DFT results

Calculations on vacancy-containing Hf$_{0.75}$Zr$_{0.25}$O$_{2}$, antipolar o-phase (Pbca), 3.12% of O lattice sites unoccupied without compensation (zero stress, one Hf$_{24}$Zr$_{8}$O$_{62}$ special quasirandom structure (SQS)) with HSE06 on r²SCAN+rVV10 geometries (remark: not checked against measurements) yield a highest filled level relative to the polar Pca21 phase's (aligned at the anions) of -0.12 eV and a lowest empty level relative to the polar Pca21 phase's (aligned at the anions) of 0.14 eV.
With transition-state theory on CCSD(T)//PBE0-D3(BJ), we obtain for the gas-phase reaction BH2(NEtMe) → BH2(NHMe) + C2H4 (remark: not checked against measurements) a log10 of the high-pressure rate constant in s⁻¹ (200 °C) of -27.2, a log10 of the high-pressure rate constant in s⁻¹ (300 °C) of -19.9 and a log10 of the high-pressure rate constant in s⁻¹ (400 °C) of -14.8.
With r²SCAN+rVV10, we obtain for the band of the rock of GeH3 bonded to Ge (2 modes per cell) at the reacting site before the step GeH3* → GeH* + H2(g) (at the two atoms of one dimer (Ge-GeH3 and Ge-H)) on otherwise H-covered Ge(001)-2×1 (2.6 nm² cell) a harmonic wavenumber (intensity-weighted mean) of 449 cm-1 and a harmonic wavenumber with D in place of H of 330 cm-1.
With CCSD(T)//PBE0-D3(BJ), we obtain for the gas-phase reaction MoMe6 + NH3 → MoMe5(NH2) + CH4 (remark: not checked against measurements) a reaction enthalpy at 298 K of -79.7 kJ/mol.
Calculations on the gas-phase reaction CuCp(PH3) → CuCp + PH3 with a collision-limit estimate on ωB97M(2)//PBE0-D3(BJ) (remark: not checked against measurements) yield a log10 of an upper bound on the high-pressure rate constant in s⁻¹ (200 °C) of -4.1, a log10 of an upper bound on the high-pressure rate constant in s⁻¹ (300 °C) of -0.2 and a log10 of an upper bound on the high-pressure rate constant in s⁻¹ (400 °C) of 2.5.
Calculations on the gas-phase dissociation InMe(dmae) → In(dmae) + CH3 (dmae: 2-dimethylaminoethoxo) with ωB97M-V//ωB97X-D3(BJ) (remark: not checked against measurements) yield a bond dissociation energy at 0 K of 0.81 eV.
Calculations on an O atom (bonded to 3 In; 3.05 Å from the defect) at an O vacancy (charge 0; the missing O was bonded to 4 In; nearest metals In at 1.6 Å, In at 2.1 Å, In at 2.1 Å and In at 2.7 Å) in amorphous In2O3 with r²SCAN (remark: such values missed their lab check; a learned potential made the glass; it may ionize in a larger cell) yield a quadrupole coupling C_Q of ¹⁷O of 5.01 MHz and a field-gradient asymmetry η of 0.55.
Calculations on the reaction CpH* → (Cp)* + H* on Si-terminated MnP-type RhSi(011) (axes b < a < c) with rev-vdW-DF2 (remark: this method missed its lab check) yield an activation barrier from the adsorbed reactant of 1.07 eV and an energy of the transition state relative to the gas-phase reactant of -0.70 eV.
Calculations on a Cl atom (bonded to Zr; accepting an H bond from O; one of 4 alike) of intact adsorbed ZrCl4 on α-cristobalite SiO$_{2}$(101) slab terminated by 2.4 Me3SiO and 2.4 OH groups per nm² of surface (0.61 nm⁻² coverage) with r²SCAN on r²SCAN+rVV10 geometries (remark: one of several forms of this termination) yield a Bader charge of Cl (ground state) of -0.65 e, a Bader charge of Cl (with the core hole, counting its charge) of 0.05 e, an adsorbate's gain of Bader electrons with the core hole (which overstates the charge transfer) of 0.13 and a range of the initial-state Cl 2p3/2 shifts over the like atoms (highest less lowest) of 0.37 eV.
With r²SCAN, we obtain for polar o-HfO$_{2}$ with 6.25% of the cations replaced by Mg and 3.12% of the O sites left vacant as compensation ((111) film, in-plane biaxial strain +2%, a single quasi-random Hf$_{30}$Mg$_{2}$O$_{62}$ configuration) (remark: not checked against measurements) a lattice constant a of 5.272 Å, a lattice constant b of 5.078 Å and a lattice constant c of 5.087 Å.
With harmonic transition-state theory on r²SCAN+rVV10//rev-vdW-DF2, we obtain for the reaction Co(CO)3* → Co(CO)2* + CO* on Co(0001) (remark: the same calculation in rev-vdW-DF2 missed its lab check on barriers; a ligand is bound by another atom than usual; the program warned about an electronic state) a log10 of the forward rate constant in s⁻¹ (200 °C) of 9.2, a log10 of the forward rate constant in s⁻¹ (300 °C) of 9.8 and a log10 of the forward rate constant in s⁻¹ (400 °C) of 10.2.
Calculations on hexagonal SiC (4H, P6₃mc) with 1.3×10²¹ N atoms/cm³ occupying 2.78% of the C positions (neutral dopants periodically arranged on hexagonal sites (4 Si neighbors, symmetry 3m), undoped lattice constants from r2SCAN, SOC omitted) with TASK on r²SCAN geometries (remark: the same calculation in HSE06 missed its lab check; another form is close in energy, and other methods may prefer it) yield a calculated change in the band gap on doping (between the host-like band edges) of -0.002 eV.
With HSE06, we obtain for H at an interstitial site in amorphous In-Ga-Zn oxide (In:Ga:Zn = 3:2:1 at. ratio) (per-site values, averaged) (remark: a learned potential made the glass; not checked against measurements; some of its traps are shallow in r2SCAN, and may ionise in a larger cell) an energy as a hydroxyl beside two trapped electrons less that as a hydride (charge -1) of -0.46 eV.
With transition-state theory on ωB97M(2)//PBE0-D3(BJ), we obtain for the gas-phase reaction W(NEt2)5 → WH(NEt2)4 + EtN=CHMe (remark: not checked against measurements) a log10 of the high-pressure rate constant in s⁻¹ (200 °C) of -4.0, a log10 of the high-pressure rate constant in s⁻¹ (300 °C) of -1.0 and a log10 of the high-pressure rate constant in s⁻¹ (400 °C) of 1.2.
Calculations on Al on Ga's site next to a vacancy of Ga in wurtzite GaN in P63mc (charge -2, spin 1/2, about C1 symmetry, nucleus: Ga with 4 N at 1.92 to 1.96 Å, 1.92 Å from the atom with the most spin) with r²SCAN on HSE06 geometries yield a quadrupole coupling eQVzz/h of ⁶⁹Ga of 13.9 MHz and a net spin on the atom (in its Voronoi cell) of -0.006 electrons.
With a mean-field microkinetic model on optB88-vdW//rev-vdW-DF2 (worse than guessing on published processes), we obtain for thermal ALD of Al3Ti on Al-terminated Al3Ti(110) from Ti(N(CH3)2)2Cl2, then AlI3, then H2 (doses: 10 Pa for 2 s then 100 Pa for 10 s then 100 Pa for 10 s, with 5 s purges) (remark: this model missed its lab check; growth from the precursor alone may be false; the model has no sink for the precursor's carbon, so any that stays limits growth; saturation is unsure, as dense layers rebuild the surface; no growth of Al3Ti, with solid TiC favoured; that may be false, as this functional puts deposition too far uphill; not yet steady) a net Al growth per cycle (100 °C) of -0.023 atoms/nm², a net Ti growth per cycle (100 °C) of 0.015 atoms/nm², a net Al growth per cycle (200 °C) of -0.021 atoms/nm² and a net Ti growth per cycle (200 °C) of -0.0076 atoms/nm².
With ωB97M-V//ωB97X-D3(BJ), we obtain for the gas-phase dissociative ionization e⁻ + SbEtCl2 → SbEtCl⁺ + Cl + 2 e⁻ (remark: not checked against measurements) a thermochemical threshold energy at 0 K of 11.27 eV.
With r²SCAN-D4//PBE0-D3(BJ), we obtain for the gas-phase reaction Sn(OMe)4 + H2O → Sn(OH)(OMe)3 + MeOH (remark: not checked against measurements; the saddle lies below the separated products; the reactants first form a complex; the barrier from the reactants' complex may be much higher) an activation enthalpy at 298 K (one step, from separated reactants) of -31.2 kJ/mol.
Calculations on the reaction IrCl2(CO)3* → IrCl2(CO)3(g) at the added Ir atom (originally bonded to 3 Ir) on Ir(111) with a single adatom (1.59 nm^2 surface supercell) with RPBE//r²SCAN+rVV10 (remark: not checked against measurements; a state may be metastable) yield a desorption energy of the etch product of 2.15 eV.
With r²SCAN+rVV10, we obtain for (cyclopentadienyl)tris(dimethylamido)hafnium adsorbed on TiN(111), with a full layer of O in the places of the next N, and H on one O in three (0.93 nm² cell) (remark: not checked against measurements; crowded by its periodic images) a molecular adsorption energy (negative if bound) of -1.51 eV.
Calculations on a Si atom (bonded to 4 Si) of gaseous neopentasilane (Si5H12) (isolated gas-phase molecule) with r²SCAN ΔSCF on r²SCAN+rVV10 geometries yield a core-level Si 2p3/2 binding energy (from the vacuum level, calibrated to one measured line) of 105.53 eV, a core-level Si 2p3/2 binding-energy shift (relative to Si bonded to 4 H in gaseous SiH4) of -1.57 eV, an initial-state part of the Si 2p3/2 shift (relative to Si bonded to 4 H in gaseous SiH4) of 0.00 eV and a final-state (screening) part of the Si 2p3/2 shift (relative to Si bonded to 4 H in gaseous SiH4) of -1.57 eV.
With B2GP-PLYP-D3(BJ)//ωB97X-D3(BJ), we obtain for the gas-phase dissociative electron attachment e⁻ + Ir(chd) → Ir⁻ + chd (chd: 1,3-cyclohexadiene) (remark: not checked against measurements) a thermochemical threshold energy at 0 K of 1.08 eV.
With PBE0-D3(BJ)//ωB97X-D3(BJ), we obtain for bond breaking in a free InS molecule to give neutral In and S atoms (remark: not checked against measurements) a bond dissociation energy at 0 K of 3.09 eV.
With ωB97M-V//ωB97X-D3(BJ), we obtain for gaseous Zn(SH) (name: (sulfanyl)zinc) a Zn 4s share of the extra electron's orbital in the relaxed anion of 54 %, a S 3p share of the extra electron's orbital in the relaxed anion of 36 %, a share of the extra electron's orbital in the relaxed anion that lies outside the free atoms' occupied shells of 8 % and a root-mean-square radius of the extra electron's orbital in the relaxed anion of 2.3 Å.
Calculations on a free-standing (111) film of 8 cation layers cut from monoclinic (P21/c) HfO2 (bare) with r²SCAN+rVV10 (remark: not checked against measurements) yield a surface stress along the cell's 7.26 Å edge (positive if tensile) of 4.87 N/m, a surface stress perpendicular to the cell's 7.26 Å edge (positive if tensile) of 2.15 N/m and a magnitude of the shear surface stress along the cell's 7.26 Å edge of 1.43 N/m.
Calculations on a vanadium atom occupying a silicon lattice site in nickel monosilicide in Pnma with r²SCAN + defect scattering theory (remark: not checked against measurements; it's magnetic in only some functionals) yield a residual resistivity in the dilute limit (averaged over directions) of 18.0 μΩ cm per at.%, a residual resistivity in the dilute limit (along a) of 14.7 μΩ cm per at.%, a residual resistivity in the dilute limit (along b) of 19.9 μΩ cm per at.% and a residual resistivity in the dilute limit (along c) of 19.6 μΩ cm per at.%.
With harmonic transition-state theory on RPBE//rev-vdW-DF2, we obtain for the reaction MoCp(CO)2(NO)* → MoCp(CO)(NO)* + CO* on Mo(110) precovered with 4.6 H per nm² (1.75 nm² cell) (remark: may be too fast, as any rise to the separated fragments isn't counted) a log10 of the forward rate constant in s⁻¹ (200 °C) of 7.9, a log10 of the forward rate constant in s⁻¹ (300 °C) of 8.8, a log10 of the forward rate constant in s⁻¹ (400 °C) of 9.5 and a log10 of the reaction probability per collision from the gas (300 °C, if the layer doesn't block it) of 0.0.
With LAK on r²SCAN geometries, we obtain for an O atom (bonded to 1 In and 2 Ga; 2.88 Å from the defect) at an O vacancy holding two H (charge +2; as one H on metal and a hydroxyl; the missing O was bonded to 2 In and 1 Ga; nearest metals Ga at 1.8 Å, In at 2.3 Å, In at 2.4 Å, Ga at 3.2 Å and In at 3.4 Å) in underdense amorphous InGaZnO$_{4}$ of density 5.24 g/cm³ (remark: such values missed their lab check; a learned potential made the glass) a quadrupole coupling C_Q of ¹⁷O of 4.41 MHz.
Calculations on a lithium–lithium defect pair (Li$_{\mathrm{Ga}}$–Li$_{\mathrm{Ga}}$) in beta-gallium oxide in C2/m (global-minimum configuration found for each charge state) with HSE06 (remark: the supercell may bias an open shell's anisotropy; not checked against measurements) yield a lowest principal value of the elastic dipole (positive if it expands the crystal) (charge -1, Fermi level at the valence band top) of -3.2 eV, a middle principal value of the elastic dipole (positive if it expands the crystal) (charge -1, Fermi level at the valence band top) of 5.0 eV and a highest principal value of the elastic dipole (positive if it expands the crystal) (charge -1, Fermi level at the valence band top) of 15.5 eV.
With transition-state theory with Eckart tunneling on PW6B95-D3(BJ)//ωB97X-D3(BJ), we obtain for the gas-phase ligand exchange MoO2Br2 + SiH(CH3)3 → MoH(O)2Br + SiBr(CH3)3 (remark: not checked against measurements) a log10 of the rate constant in cm³ molecule⁻¹ s⁻¹ (100 °C, high-pressure limit) of -25.9, a log10 of the rate constant in cm³ molecule⁻¹ s⁻¹ (200 °C, high-pressure limit) of -23.6, a log10 of the rate constant in cm³ molecule⁻¹ s⁻¹ (300 °C, high-pressure limit) of -22.1 and a log10 of the rate constant in cm³ molecule⁻¹ s⁻¹ (400 °C, high-pressure limit) of -21.0.
Calculations on an F atom (bonded to H, and to Ru of the surface; donating an H bond to O) of intact adsorbed HF on (2×2)-O/Ru(0001) (0.25 ML, hcp hollow) (0.99 nm⁻² coverage) with RPBE ΔSCF on r²SCAN+rVV10 geometries (remark: its lab check passed, but had no case like this) yield a core-level F 1s binding energy (from the Fermi level, calibrated to one measured line) of 686.36 eV.
Calculations on the reaction O-[C4H12NSi]* + AlMe2(OiPr) → O-AlMe(OiPr)* + [C4H12NSi]Me (AlMe2(OiPr) = isopropoxodimethylaluminium) at a full inhibitor layer of bis(dimethylamino)dimethylsilane (bound by SiMe2(NMe2)2 + H* → SiC4H12N* + C2H7N; 1.8 per nm²), less one molecule per cell, on a-Al$_{2}$O$_{3}$ slab with 7.2 surface OH per nm² (simulation cell cross-section 1.11 nm²) with rev-vdW-DF2//r²SCAN+rVV10 (remark: not checked against measurements; from a constrained structure, not a true saddle; one patch of a glass that a learned potential made; other bonds change too; the slab has a lower form) yield a transition-state energy (relative to the separated reactants) of -0.46 eV and an activation barrier (from the adsorbed state) of 1.75 eV.